Computed values

Compound	Space group	Case	Theory	Remark	Result
pseudomorphic W on bare cubic TaN(100)	-	-	rev-vdW-DF2	the same calculation in r2SCAN+rVV10 missed its lab check on wetting; includes a change of the substrate itself; a soft, vacancy-free slab, unlike the real crystal; the slab's layers can slide, which moves energies by 0.2 eV	formation energy per atom of monolayer 3 relative to the unstrained bulk metal 0.20 eV
non-crystalline InGaZnO$_{4}$	-	O atom (of a hydroxyl; neighbours Zn at 1.95 Å (which has 4 O), In at 2.11 Å (6 O), In at 2.41 Å (6 O); H at 0.979 Å; 0.98 Å from the defect) at interstitial H (charge +1; as a hydroxyl; nearest metals Zn at 2.3 Å, Zn at 2.5 Å, In at 2.5 Å, In at 2.6 Å and In at 2.8 Å), 1 eV broadening, energy scale calibrated to ZnO's measured peak	r²SCAN with half a core hole	such values missed their lab check; a learned potential made the glass	X-ray absorption onset E$_{onset}$ at the O K edge (0.25 Mb criterion) 533.56 eV; centroid energy of the O K-edge absorption spectrum between 528 and 548 eV 540.28 eV; location of the 1st of 3 maxima in the O K-edge absorption cross-section 536.8 eV; energy position of oxygen K-edge XANES peak 2 of 3 540.0 eV; O K-edge XAS peak energy E$_{peak}$ (3rd of 3) 542.9 eV
a-Al$_{2}$O$_{3}$ slab with 7.2 surface OH per nm²	-	reaction O-H* + Hf(NMe2)4 → O-Hf(NMe2)3* + HNMe2 (Hf(NMe2)4 = tetrakis(dimethylamido)hafnium) at a full inhibitor layer of (dimethylamino)trimethylsilane (bound by SiMe3(NMe2) + H* → SiC3H9* + C2H7N; 2.7 per nm²), less one molecule per cell,, 1.11 nm² cell, gas at 10 Pa	transition-state theory on optB88-vdW//r²SCAN+rVV10	not checked against measurements; one patch of a glass that a learned potential made; the slab has a lower form; with estimated vibrations	log10 of the net rate per site in s⁻¹ at 150 °C, ignoring competing reactions 3.7; log10 of the net rate per site in s⁻¹ at 250 °C, ignoring competing reactions 2.2; log10 of the net rate per site in s⁻¹ at 350 °C, ignoring competing reactions 0.8
the reaction CNH* → CN* + H* on Si-terminated ZrSi2(021) (axes c < a < b)	-	-	optB88-vdW//rev-vdW-DF2	the same calculation in rev-vdW-DF2 missed its lab check	E$_{a}$ from the adsorbed reactant 0.76 eV
MoCl(ads) on B-precovered Mo(110) with an B areal density of 23.2 × 10^14 cm⁻²	-	1.12 nm² cell	RPBE//rev-vdW-DF2	the same calculation in rev-vdW-DF2 missed its lab check on clean surfaces	formation energy with Mo(s), HCl(g) and H$_{2}$(g) as reference states -3.00 eV; change in E$_{ads}$ with respect to the pristine surface (positive = less strongly bound) -2.56 eV
interstitial H at the (112)[1-10] symmetric tilt grain boundary in C11b MoSi2	-	4.89 solute atoms per nm²	LAK + Landauer transport	the same calculation in r2SCAN missed its lab check on pure metals' clean boundaries; the functionals differ widely on the added resistance; may not be converged; sensitive to the cell, as the crystal has few channels	solute-induced increase in specific grain boundary resistance -0.4 fΩ m²; specific resistance 16.0 fΩ m²; average probability of electron reflection 65.1 %; areal Landauer conductance 0.04064 ×10¹⁵ S/m²
Li$_{2}$CdPb	Fm-3m	r2SCAN structure	HSE06 + Boltzmann transport with a constant mean free path	the same calculation in r2SCAN missed its lab check; the mean Hall coefficient's sign depends on the scattering that is assumed	ordinary low-field Hall coefficient R$_{H}$ at 295 K (negative for electrons) 0.897 ×10⁻¹⁰ m³/C
clean (111) surface of copper	-	reaction HfCp(NMe2)3 → C11H22HfN3* + H* (by C-H scission; HfCp(NMe2)3 = (cyclopentadienyl)tris(dimethylamido)hafnium) at a full inhibitor layer of pyridine (bound by pyridine → C5H4N* + ½ H2; 4.7 per nm²), 1.48 nm² cell, gas at 10 Pa	transition-state theory on rev-vdW-DF2//r²SCAN+rVV10	not checked against measurements; a product has no bond to the surface, and might desorb; assumes that the H is carried off; the inhibitors move aside, over an unknown barrier; with estimated vibrations	log10 of the net rate per site in s⁻¹ at 150 °C, ignoring competing reactions -28.6; log10 of the net rate per site in s⁻¹ at 250 °C, ignoring competing reactions -23.6; log10 of the net rate per site in s⁻¹ at 350 °C, ignoring competing reactions -20.2
glassy Al$_{3}$O$_{3}$N	-	reaction Al-O + H2O → Al-OH + H-O of one molecule with one Al-O bond, at one 1.74 Å bond picked for a low transition state, with the attacked Al bonded to 3 O and 1 N, and the leaving O to 3 Al at angles of 117° and 126° to the bond, in the product	r²SCAN+rVV10	a learned potential made the glass; other bonds change too; the attacked bond doesn't fully break	net Bader charge of the aluminum atom under attack 2.49 e; q$_{Bader}$(leaving O) -1.56 e; Bader charge on the O atom of the molecule -1.50 e; Bader charge on the transferred H atom 0.66 e
YAG (Y$_{3}$Al$_{5}$O$_{12}$)	Ia-3d	interstitial Mo atom	r2SCAN	-	Bader charge on Mo for defect charge state q = +6 2.81 e; Bader charge on Mo for defect charge state q = +5 2.52 e; Bader charge on Mo for defect charge state q = +4 2.18 e; Bader charge on Mo for defect charge state q = +3 1.82 e; Bader charge on Mo for defect charge state q = +2 1.27 e; Bader charge on Mo for defect charge state q = +1 0.86 e
ordered Hf$_{0.5}$Zr$_{0.5}$O$_{2}$	Pc	O vacancy defect complexed with Al substituting for Zr, an ordered alloy, in its lowest form at each charge	r2SCAN	its two charges lie on unlike sites or axes; not checked against measurements	(0/+) donor level above the valence band 3.16 eV; pressure coefficient of the (+1/0) charge transition level with respect to the valence band edge -43 meV/GPa; pressure derivative of the (+1/0) level depth below the conduction-band minimum 56 meV/GPa
bare Al(111)	-	Si atom (bonded to N and 3 C) of intact adsorbed SiMe3(NMe2), coverage 0.91 per nm²	r²SCAN ΔSCF on r²SCAN+rVV10 geometries	its lab check passed, but had no case like this; the hole is probably overscreened in this small cell	Si 2p3/2 core-electron binding energy (CEBE) from E$_{F}$ on a scale anchored to one measured line 101.93 eV
C	Fd-3m	in uniaxial strain normal to (111), lateral lattice held	r2SCAN	-	strain energy at 13.5% tensile strain 271.4 meV/atom; strain energy at 14.2% tensile strain 293.7 meV/atom; strain energy at 15% tensile strain 315.0 meV/atom
CH$_{3}$-terminated amorphous SiO$_{2}$ (4.1 Si-CH$_{3}$ nm⁻²)	-	reacted BF3 (split into CH3BF2 (with CH3 from the slab, with no bond to the surface) and F (on Si)), coverage 0.69 per nm²	r²SCAN on r²SCAN+rVV10 geometries	one small patch, and a learned potential made the glass; other products may be lower	adsorbate-induced VL shift vs. the surface before adsorption 0.33 eV
zinc-blende InP	-	Ti substituting for In, charge +1, no free-carrier scattering	r²SCAN + T-matrix and Boltzmann transport	this method missed its lab check on dopants that give free carriers; the defect's scattering is probably a little low	lattice heat conductivity for 1 × 10¹⁷ defects per cubic centimetre at room temperature 64.1 W/(m·K); 300 K lattice thermal conductivity at a defect density of 1E18 cm-3 62.9 W/(m·K); lattice thermal conductivity at room temperature for a defect concentration of 1 × 10¹⁹ cm⁻³ 53.7 W/(m·K); lattice heat conductivity for 1 × 10²⁰ defects per cubic centimetre at room temperature 28.1 W/(m·K); lattice part of the thermal conductivity at room temperature with 1 × 10²¹ defects per cm³ 11.3 W/(m·K)
RuI$_{3}$* dissociation to RuI$_{2}$* + I* over the Ru/Si-terminated CsCl-type RuSi(110) slab	-	-	harmonic transition-state theory on RPBE//rev-vdW-DF2	-	log10 k$_{f}$(200 °C) in s⁻¹ 11.0; log10 k$_{f}$(300 °C) in s⁻¹ 11.3; log10 k$_{f}$(400 °C) in s⁻¹ 11.4; common logarithm of the rate constant of the back reaction in s⁻¹ per site, at 300 °C and unit coverages 9.5
a-InGaZnO (In:Ga:Zn = 1:4:1)	-	In atom (bonded to 6 O; 3.75 Å from the defect) at interstitial H (charge -1; as a hydroxyl; nearest metals Ga at 2.4 Å, Zn at 2.5 Å, Zn at 2.5 Å, Ga at 2.8 Å and In at 3.0 Å)	r2SCAN	such values missed their lab check, which had only other elements; a learned potential made the glass; it may ionize in a larger cell; metals trap two of the electrons, and in HSE06 such forms are almost never as stable as charge +1	¹¹⁵In C_Q -291 MHz; quadrupolar asymmetry parameter η$_{Q}$ 0.48
gaseous V(CF3)Cl3⁺	-	singlet, cation of: trichloro(trifluoromethyl)vanadium	ωB97X-D3(BJ)	-	V-C internuclear distance 2.086 Å; V(center)–Cl(ligand) distance 2.042 Å; angle C-V-Cl 102 degrees; minimum Cl-V-Cl angle 115 degrees; θ$_{max}$(Cl–V–Cl) 116 degrees
Ru2Al3	I4/mmm	interstitial O, another low site, O next to 2 Al and 4 Ru, 1.54 Å from the nearest ideal Al site	PBEsol on rescaled r²SCAN geometries	not checked against measurements	energy relative to the most stable r2SCAN site (O with 3 Al and 1 Ru neighbors) excluding zero-point energy 0.27 eV
gaseous WH2CpI	-	-	ωB97X-D3(BJ)	-	dipole moment 2.96 D
InGaZnO4 (R3m) with Lu on 25% of the Ga sites (3.1×10²¹ cm⁻³)	-	crystal with Ga and Zn in separate layers, periodic array of neutral dopants, at the undoped r2SCAN lattice, no spin-orbit coupling	LAK on r²SCAN geometries	not checked against measurements	conduction band velocity normalized to the undoped band's at the level one electron per dopant would reach (corrected for the dopant array's band folding) 1.03; spectral weight retained by the unfolded CB at the energy that one electron per dopant would fill it to 91 %; projection of the conduction band onto Lu atoms at the Fermi energy for one electron per dopant atom 2.2 %; host CB weight on the substitution site before doping (at E$_{F}$ for one electron per dopant) 4.5 %
a-InGaZnO (In:Ga:Zn = 1:1:2)	-	O atom (bonded to 3 In and 1 Zn at 1.88 to 2.48 Å), defect-free, quenched sample 2	r²SCAN with semicore states	such values missed their lab check; a learned potential made the glass	¹⁷O quadrupole coupling constant (C_Q) 3.89 MHz
cyclo[C(CHCH$_{2}$)CHCHCHCHCH]* → cyclo[C(CHCH)CHCHCHCHCH]* + H* on Ru(10-15)	-	-	RPBE//rev-vdW-DF2	-	E$_{a}$ from the adsorbed reactant 0.88 eV; TS energy vs. gas-phase reactant -0.97 eV
Ir deposition on an Ir(111) substrate by thermal ALD with sequential exposures to IrH(PF$_{3}$)$_{4}$ and then CH$_{3}$CH$_{2}$OH	-	doses: 10 Pa for 2 s then 100 Pa for 10 s, with 5 s purges	a mean-field microkinetic model on RPBE//rev-vdW-DF2 (worse than guessing on published processes)	this model missed its lab check; no growth of Ir; that may be false, as this functional puts deposition too far uphill	net Ir gain per ALD cycle at a substrate temperature of 100 °C 0.00 atoms/nm²; net Ir gain per ALD cycle at a substrate temperature of 200 °C 0.00 atoms/nm²; net Ir gain per ALD cycle at a substrate temperature of 300 °C 0.00 atoms/nm²; net Ir gain per ALD cycle at a substrate temperature of 400 °C 0.00 atoms/nm²
P substituting for one Ti atom 2.8 Å beneath the Si/Ti-terminated (131) surface of C54 TiSi$_{2}$	-	axes a < b < c, P relaxes off the site	rev-vdW-DF2	metastable, as a structure with a displaced host atom lies lower	P height above the topmost atoms of the clean surface -1.62 Å; off-site relaxation distance of phosphorus 1.44 Å; nearest-neighbor P–Si distance 2.32 Å; nearest-neighbor P–Ti distance 2.34 Å; Bader charge on P -1.02 e; maximum atomic displacement d$_{max}$ in the host 1.00 Å
dissociation of adsorbed N(CH$_{3}$)$_{3}$ into adsorbed CH$_{3}$N(CH$_{2}$)CH$_{3}$ and H on Ni(111)	-	-	r²SCAN+rVV10//rev-vdW-DF2	the same calculation in rev-vdW-DF2 missed its lab check	E$_{a}$ from the adsorbed reactant 0.85 eV; TS energy vs. gas-phase reactant -0.44 eV
structurally rearranged, initially clean (001) face of monoclinic HfO$_{2}$ with 8.5 oxygen atoms per square nanometer each replaced by 2 F	-	1.05 nm² cell	r²SCAN+rVV10	a rebuilt layer, which a real surface needn't reach	n$_{bb}$,broken per simulation cell 1
regular Al-O bond near the interface of orthorhombic Hf0.5Zr0.5O2(100) on amorphous Al2O3	-	1.1 Å into the amorphous Al2O3 from interface 1, total charge 0, reaction: Al-O + H2 → Al-H + H-O	HISS	one path at one site in one model; not checked against measurements	E$_{a}$ (forward) 0.70 eV; backward barrier 0.56 eV; reaction energy ΔE$_{r}$ (E$_{FS}$ − E$_{IS}$) 0.13 eV
gas-phase reaction Al(N(CH3)2)2(EtCp) → Al(cyclo[C(CH2CH2)CHCHCHCH])(N(CH3)2) + HN(CH3)2	-	-	transition-state theory on PBE0-D3(BJ) with Lindemann falloff	the same calculation in ωB97M-V missed its lab check on main-group rates; a bond opens before this saddle, over an unknown barrier	common logarithm of an upper bound to k in s⁻¹ at 300 °C, N$_{2}$ bath gas at 100 Pa -0.4
homogeneous gas reaction MoO$_{2}$F$_{2}$ + HI → MoO(OH)F$_{2}$I (addition route)	-	-	PW6B95-D3(BJ)//ωB97X-D3(BJ)	not checked against measurements	activation enthalpy at 298 K relative to the separated reactants on the singlet surface 54.7 kJ mol⁻¹
wurtzite GaN	-	interstitial H atom complexed with a Ga vacancy defect, charge -2, Cs symmetry, atom: the defect's H, with 1 N as neighbours	r2SCAN	-	H···N distance to the nearest acceptor that the N–H bond points toward 2.54 Å; R(N···N) to the nearest acceptor faced by the N–H group 3.3 Å; θ(N-H...N) to the closest acceptor in front of the N-H bond 130 degrees
gaseous SiF2(OSiMe3)	-	name: difluoro(trimethylsiloxo)silicon	binary-encounter-Bethe (BEB) theory on Hartree-Fock orbitals with an ωB97M-V threshold	not checked against measurements	Maxwellian electron-impact ionization rate coefficient at T$_{e}$ = 2 eV 2.1e-16 m³/s; Maxwellian electron-impact ionization rate coefficient at T$_{e}$ = 3 eV 2e-15 m³/s; Maxwellian electron-impact ionization rate coefficient at T$_{e}$ = 5 eV 1.5e-14 m³/s; Maxwellian electron-impact ionization rate coefficient at T$_{e}$ = 10 eV 9.3e-14 m³/s